Calculated properties

Formula	Space group	System	Method	Result	experiment
cubic AlP	-	ε<sub>biax</sub> = +1% in the (111) plane	GW (G0W0@PBE)	theoretical smallest direct gap 3.886 eV	unstrained AlP (F-43m): smallest direct gap 3.6 eV (298 K, at zone centre)
In2AlP3	P3m1	-	PBE	volume 25 Å³ per atom	-
SnSi<sub>2</sub>O<sub>6</sub>	C2	-	LDA	volume 13 Å³ per atom	-
Sn<sub>6</sub>Cu<sub>2</sub>Au<sub>3</sub>Co	P-3m1	-	r2SCAN	volume 20 Å³ per atom	-